DFT results

AcB3S6 (space group R3)
functional: LDA
TDDFT absorption depth at 30.4 nm: 123.8 nm
TDDFT absorption depth at 58.4 nm: 8.2 nm
TD-DFT reflectivity R at λ = 30.4 nm: 0.53 %
TD-DFT reflectivity R at λ = 58.4 nm: 17.6 %
ratio of the absorption depth at 30.4 nm to that at 58.4 nm: 15.2

RbCl4 (space group I41/amd)
functional: LDA
TDDFT absorption depth at 30.4 nm: 104.8 nm
TDDFT absorption depth at 58.4 nm: 8.7 nm
TD-DFT reflectivity R at λ = 30.4 nm: 0.42 %
TD-DFT reflectivity R at λ = 58.4 nm: 10.7 %
ratio of the absorption depth at 30.4 nm to that at 58.4 nm: 12.0

barium hydride iodide (space group P4/nmm)
functional: LDA
TDDFT absorption depth at 30.4 nm: 114.9 nm
TDDFT absorption depth at 58.4 nm: 10.8 nm
TD-DFT reflectivity R at λ = 30.4 nm: 0.26 %
TD-DFT reflectivity R at λ = 58.4 nm: 7.8 %
ratio of the absorption depth at 30.4 nm to that at 58.4 nm: 10.6

TlSCl7 (space group P3)
functional: LDA
TDDFT absorption depth at 30.4 nm: 103.3 nm
TDDFT absorption depth at 58.4 nm: 14.7 nm
TD-DFT reflectivity R at λ = 30.4 nm: 0.16 %
TD-DFT reflectivity R at λ = 58.4 nm: 4.1 %
ratio of the absorption depth at 30.4 nm to that at 58.4 nm: 7.0

Ru2Tc (space group P63/mmc)
functional: r2SCAN
TDDFT absorption depth at 30.4 nm: 18.6 nm
TDDFT absorption depth at 58.4 nm: 3.9 nm
TD-DFT reflectivity R at λ = 30.4 nm: 0.57 %
TD-DFT reflectivity R at λ = 58.4 nm: 34.9 %

MgH3SCl3 (space group Pm)
functional: LDA
TDDFT absorption depth at 30.4 nm: 292.5 nm
TDDFT absorption depth at 58.4 nm: 12.6 nm
TD-DFT reflectivity R at λ = 30.4 nm: 0.29 %
TD-DFT reflectivity R at λ = 58.4 nm: 9.7 %
ratio of the absorption depth at 30.4 nm to that at 58.4 nm: 23.3

SrHCl (space group P4/nmm)
functional: LDA
TDDFT absorption depth at 30.4 nm: 42.2 nm
TDDFT absorption depth at 58.4 nm: 11.4 nm
TD-DFT reflectivity R at λ = 30.4 nm: 0.86 %
TD-DFT reflectivity R at λ = 58.4 nm: 4.2 %
ratio of the absorption depth at 30.4 nm to that at 58.4 nm: 3.7

chromium carbodiimide (space group R-3c)
functional: r2SCAN
TDDFT absorption depth at 30.4 nm: 19.2 nm
TDDFT absorption depth at 58.4 nm: 7.2 nm
TD-DFT reflectivity R at λ = 30.4 nm: 1.01 %
TD-DFT reflectivity R at λ = 58.4 nm: 11.9 %

ordered LiBr0.25Cl0.75 (space group Pm-3m)
functional: LDA
TDDFT absorption depth at 30.4 nm: 308.4 nm
TDDFT absorption depth at 58.4 nm: 11.2 nm
TD-DFT reflectivity R at λ = 30.4 nm: 0.26 %
TD-DFT reflectivity R at λ = 58.4 nm: 10.9 %
ratio of the absorption depth at 30.4 nm to that at 58.4 nm: 27.4

actinium chloride (space group P63/m)
functional: LDA
TDDFT absorption depth at 30.4 nm: 130.8 nm
TDDFT absorption depth at 58.4 nm: 7.2 nm
TD-DFT reflectivity R at λ = 30.4 nm: 0.48 %
TD-DFT reflectivity R at λ = 58.4 nm: 11.1 %
ratio of the absorption depth at 30.4 nm to that at 58.4 nm: 18.1

TaMoRe2 (space group Fm-3m)
functional: LDA
TDDFT absorption depth at 30.4 nm: 8.3 nm
TDDFT absorption depth at 58.4 nm: 5.3 nm
TD-DFT reflectivity R at λ = 30.4 nm: 2.06 %
TD-DFT reflectivity R at λ = 58.4 nm: 44.3 %

lithium tetrachloroaluminate (space group I41/a)
functional: LDA
TDDFT absorption depth at 30.4 nm: 447.1 nm
TDDFT absorption depth at 58.4 nm: 12.6 nm
TD-DFT reflectivity R at λ = 30.4 nm: 0.25 %
TD-DFT reflectivity R at λ = 58.4 nm: 7.9 %
ratio of the absorption depth at 30.4 nm to that at 58.4 nm: 35.5

antimony(III) chloride (space group P63/m)
functional: LDA
TDDFT absorption depth at 30.4 nm: 163.6 nm
TDDFT absorption depth at 58.4 nm: 15.5 nm
TD-DFT reflectivity R at λ = 30.4 nm: 0.18 %
TD-DFT reflectivity R at λ = 58.4 nm: 5.4 %
ratio of the absorption depth at 30.4 nm to that at 58.4 nm: 10.5

Re3BeAlSi4 (space group P1)
functional: LDA
TDDFT absorption depth at 30.4 nm: 76.7 nm
TDDFT absorption depth at 58.4 nm: 10.9 nm
TD-DFT reflectivity R at λ = 30.4 nm: 0.32 %
TD-DFT reflectivity R at λ = 58.4 nm: 43.2 %

ThP2 (space group Pnma)
functional: LDA
TDDFT absorption depth at 30.4 nm: 39.7 nm
TDDFT absorption depth at 58.4 nm: 15.9 nm
TD-DFT reflectivity R at λ = 30.4 nm: 0.91 %
TD-DFT reflectivity R at λ = 58.4 nm: 6.4 %
ratio of the absorption depth at 30.4 nm to that at 58.4 nm: 2.5